DFT results

monoclinic CaLa3Mn4O10 (space group Pc, no. 7) was studied in r2SCAN+U shifted to the HSE06 gap, where its refractive index na at 589 nm equals 2.41, its refractive index nb at 589 nm equals 2.65 and its refractive index along c* at a wavelength of 589 nm equals 2.11.
Within r²SCAN, monoclinic CsNdCr2O8 (space group P2/c, no. 13) is found to have a shortest Cr–O distance of 1.60 Å, a shortest Nd–O distance of 2.38 Å and a shortest Cs–O distance of 3.16 Å.
Within r2SCAN+rVV10, the 121Sb Mössbauer parameters of monoclinic CrSbS2 (space group Pc, no. 7) is found to have a Sb Mössbauer shift δ (w.r.t. InSb) of -4.57 mm/s, a quadrupole coupling eQV_zz at the Sb site of -15.03 mm/s, an EFG tensor eigenvalue Vzz for Sb of 34.3 ×10²¹ V/m² and a Sb-site field-gradient asymmetry parameter of 0.11.
monoclinic Ca6SiN2 (space group C2/m, no. 12) was studied in r2SCAN+rVV10, where its average net Bader charge per Ca atom equals 1.28 e, its average net Bader charge per Si atom equals -2.96 e and its average net Bader charge per N atom equals -2.17 e.
hexagonal La6AuSn2 (space group P-62m, no. 189) was studied in r²SCAN, where its volume dependence of the magnetic moment, ∂ln m/∂ln V equals 1.04 and its bulk modulus equals 46.3 GPa.
Within r2SCAN+rVV10, orthorhombic I2BrCl (space group Cmc21, no. 36) is found to have a number of electrons in occupied 5p states per I atom of 4.7, an occupied I 5p band center relative to the valence band maximum of -2.13 eV, a number of electrons in occupied 4p states per Br atom of 5.2, an occupied Br 4p band center relative to the valence band maximum of -1.98 eV, a number of electrons in occupied 3p states per Cl atom of 5.3 and an occupied Cl 3p band center relative to the valence band maximum of -2.26 eV.
monoclinic Y2Sc3S6 (space group C2/m, no. 12) was studied in r²SCAN, where its D(EF) equals 0.42 per eV per atom.
tetragonal FrRb3S2 (space group P-4m2, no. 115) was studied in r2SCAN+rVV10, where its conduction-band effective mass parallel to the ab plane equals 0.34 mₑ and its me* along c equals 0.35 mₑ.
Within r2SCAN+rVV10, CsBiSnCl6 (space group P312) is found to have a me* of 0.96 mₑ.
tetragonal CoPdSn4 (space group P4/mmm, no. 123) was studied in r²SCAN, where its bulk modulus equals 86.9 GPa.
orthorhombic NaLi2GaSb2 (space group Pmc21, no. 26) was studied in r2SCAN shifted to the HSE06 gap, where its computed onset–gap separation (E_onset − E_gap) equals 0.17 eV, its direct absorption onset at α = 10 μm⁻¹ equals 1.70 eV, its direct absorption coefficient at 589 nm equals 22 per μm and its limiting efficiency of a 0.5-micrometre-thick solar cell based on the direct absorption spectrum equals 8.1 %.
orthorhombic La2Mg4PtAu (space group Amm2, no. 38) was studied in r²SCAN, where its shear modulus equals 28.1 GPa, its Young's modulus (Y) equals 72.8 GPa, its ν equals 0.30, its mass density equals 6.61 g cm⁻³, its bulk modulus equals 59.1 GPa and its universal anisotropy equals 0.87.